Computed values

We ran rVV10 on ordered WSe0.5Te1.5 (P3m1, #156) (ε_biax = +3.6% in the (0001) plane, all other strains zero) and found that its avg. NN distance rNN is 2.736 Å, its smallest first-neighbour distance of selenium is 2.640 Å and its d_max from Se to its first coordination shell is 2.640 Å.
When calcite-type ScBO3 (R-3c) (+3.6% biaxial strain in the (0001) plane, other dimensions held) is calculated with PBE, the avg. NN distance rNN is 1.565 Å, the smallest first-neighbour distance of boron is 1.404 Å and the d_max from B to its first coordination shell is 1.404 Å.
When a sheet of AgP2BiS6 is calculated with PBE, the avg. NN distance rNN is 2.185 Å, the geometric thickness (center to center of the outermost atoms) is 3.444 Å, the lattice constant a is 6.458 Å and the average S-site bond length (first coordination sphere) is 2.046 Å.
We ran LDA on a sheet of SnS (+1.5% biaxial strain in its plane) and found that its avg. NN distance rNN is 2.539 Å, its geometric thickness (center to center of the outermost atoms) is 2.796 Å, its smallest first-neighbour distance of sulfur is 2.539 Å and its d_max from S to its first coordination shell is 2.750 Å.
We ran PBE on Sr2CP2Cl2 (C2/m, #12) (ε_biax = -3% in the (001) plane, all other strains zero) and found that its avg. NN distance rNN is 2.359 Å, its smallest first-neighbour distance of phosphorus is 1.640 Å and its d_max from P to its first coordination shell is 1.640 Å.
We ran PBEsol on Heusler TiFe2Sn (ε_biax = -1.5% in the (001) plane, all other strains zero) and found that its avg. NN distance rNN is 2.554 Å, its smallest first-neighbour distance of tin is 2.554 Å and its d_max from Sn to its first coordination shell is 2.554 Å.
We ran PBEsol on Na2CaOF2 (P4/mmm) (+1% biaxial strain in the (001) plane, other dimensions held) and found that its avg. NN distance rNN is 2.277 Å, its smallest first-neighbour distance of oxygen is 2.277 Å and its d_max from O to its first coordination shell is 2.347 Å.
When NbMo (Pm-3m, #221) (cell parameters taken from WMo) is calculated with PBE, the avg. NN distance rNN is 2.748 Å and the average Nb-site bond length (8 nearest neighbors) is 2.748 Å.
We ran PBE on Ru2Pt (P-3m1, #164) (cell parameters taken from Ru2Co) and found that its avg. NN distance rNN is 2.564 Å and its average Pt-site bond length (12 nearest neighbors) is 2.661 Å.
When a sheet of platinum disulfide is calculated with PBEsol, the avg. NN distance rNN is 2.378 Å, the geometric thickness (center to center of the outermost atoms) is 2.441 Å, the lattice constant a is 3.535 Å and the average Pt-site bond length (6 nearest neighbors) is 2.378 Å.
When tantalum pentoxide (Cmmm, #65) (ε_biax = +1% in the (001) plane, all other strains zero) is calculated with PBEsol, the avg. NN distance rNN is 1.950 Å, the smallest first-neighbour distance of tantalum is 1.921 Å and the d_max from Ta to its first coordination shell is 2.217 Å.
When Mg3Ru2 (P4132, #213) (ε_biax = +1% in the (001) plane, all other strains zero) is calculated with PBE, the avg. NN distance rNN is 2.718 Å, the smallest first-neighbour distance of ruthenium is 2.561 Å and the d_max from Ru to its first coordination shell is 3.000 Å.
When lead zirconate (Cmcm, #63) (+2.4% strain along [100], no Poisson relaxation) is calculated with r2SCAN, the avg. NN distance rNN is 2.197 Å, the smallest first-neighbour distance of lead is 2.468 Å and the d_max from Pb to its first coordination shell is 2.770 Å.
When Al2Se3 (R-3c) (on the lattice of Al2S3) is calculated with PBEsol, the avg. NN distance rNN is 2.371 Å and the average Se-site bond length (4 nearest neighbors) is 2.413 Å.
When a sheet of TaSnSe4 (biaxial in-plane strain ε = +1%) is calculated with PBE, the avg. NN distance rNN is 2.638 Å, the geometric thickness (center to center of the outermost atoms) is 3.097 Å, the smallest first-neighbour distance of selenium is 2.595 Å and the d_max from Se to its first coordination shell is 2.833 Å.
We ran PBE on cubic perovskite barium titanate (ε_biax = -3% in the (111) plane, all other strains zero) and found that its avg. NN distance rNN is 2.134 Å, its smallest first-neighbour distance of barium is 2.766 Å and its d_max from Ba to its first coordination shell is 2.824 Å.
When a sheet of GST124 (biaxial in-plane strain ε = -1%) is calculated with PBE, the avg. NN distance rNN is 2.971 Å, the geometric thickness (center to center of the outermost atoms) is 11.22 Å, the smallest first-neighbour distance of germanium is 2.818 Å and the d_max from Ge to its first coordination shell is 2.818 Å.
When Mg2HfGeO6 (R3) (on the lattice of Mg2TiGeO6) is calculated with LDA, the avg. NN distance rNN is 1.912 Å and the average Hf-site bond length (6 nearest neighbors) is 2.053 Å.
When Cs2ZrF4I2 (P4/mmm) (on the lattice of Cs2ZrF4Br2) is calculated with PBE, the avg. NN distance rNN is 2.641 Å and the average I-site bond length (8 nearest neighbors) is 3.467 Å.
When W2MoSi6 (C2/m, #12) (ε_biax = -4.5% in the (001) plane, all other strains zero) is calculated with PBE, the avg. NN distance rNN is 2.521 Å, the smallest first-neighbour distance of molybdenum is 2.525 Å and the d_max from Mo to its first coordination shell is 2.570 Å.
We ran PBE on WCrB8 (C2/m, #12) (ε_biax = -4.5% in the (100) plane, all other strains zero) and found that its avg. NN distance rNN is 1.779 Å, its smallest first-neighbour distance of tungsten is 2.128 Å and its d_max from W to its first coordination shell is 2.259 Å.
We ran PBEsol on Pt2CuPb (Fm-3m, #225) (cell parameters taken from Pt2CuHg) and found that its avg. NN distance rNN is 2.714 Å and its average Pb-site bond length (8 nearest neighbors) is 2.714 Å.
We ran r2SCAN+D3(BJ) on W2SSe3 (Pmn21) (+1.8% shear strain between [100] and [010]) and found that its avg. NN distance rNN is 2.487 Å, its smallest first-neighbour distance of sulfur is 2.410 Å and its d_max from S to its first coordination shell is 2.415 Å.
We ran PBEsol on a sheet of ZrTe2 (+1% uniaxial strain along a shortest lattice vector) and found that its avg. NN distance rNN is 2.875 Å, its geometric thickness (center to center of the outermost atoms) is 3.616 Å, its smallest first-neighbour distance of tellurium is 2.875 Å, its d_max from Te to its first coordination shell is 2.881 Å and its in-plane lateral strain is -0.217 %.
We ran PBEsol on InAlPAs (Pmm2, #25) (+4.5% shear deformation between [100] and [001]) and found that its avg. NN distance rNN is 2.442 Å, its smallest first-neighbour distance of arsenic is 2.460 Å and its d_max from As to its first coordination shell is 2.621 Å.
We ran PBE on Hf2Ni2Al (P4/mbm, #127) (ε_biax = +1.6% in the (001) plane, all other strains zero) and found that its avg. NN distance rNN is 2.629 Å, its smallest first-neighbour distance of hafnium is 2.623 Å and its d_max from Hf to its first coordination shell is 2.691 Å.
We ran PBE on CoNi3Si4 (Pm, #6) (+3% shear deformation between [100] and [010]) and found that its avg. NN distance rNN is 2.278 Å, its smallest first-neighbour distance of cobalt is 2.265 Å and its d_max from Co to its first coordination shell is 2.386 Å.
We ran LDA on defect chalcopyrite CdAl2Te4 (ε_biax = +3% in the (001) plane, all other strains zero) and found that its avg. NN distance rNN is 2.659 Å, its smallest first-neighbour distance of aluminum is 2.633 Å and its d_max from Al to its first coordination shell is 2.636 Å.
We ran PBEsol on Y6InAlN8 (C2/m, #12) (+1.5% strain along [100], no Poisson relaxation) and found that its avg. NN distance rNN is 2.338 Å, its smallest first-neighbour distance of aluminum is 2.209 Å and its d_max from Al to its first coordination shell is 2.269 Å.
When Zn4Sn2SiGeN8 (P1) (-3% biaxial strain in the (001) plane, other dimensions held) is calculated with PBE, the avg. NN distance rNN is 1.879 Å, the smallest first-neighbour distance of zinc is 1.990 Å and the d_max from Zn to its first coordination shell is 2.083 Å.
When Ti2CoCu (P4/mmm) (+6.75% shear strain between [100] and [001]) is calculated with PBEsol, the avg. NN distance rNN is 2.492 Å, the smallest first-neighbour distance of copper is 2.602 Å and the d_max from Cu to its first coordination shell is 3.111 Å.
When hcp lithium (P63/mmc, #194) (+1.8% shear deformation between [11-20] and [1-100]) is calculated with PBE, the avg. NN distance rNN is 3.031 Å, the smallest first-neighbour distance of lithium is 3.031 Å and the d_max from Li to its first coordination shell is 3.078 Å.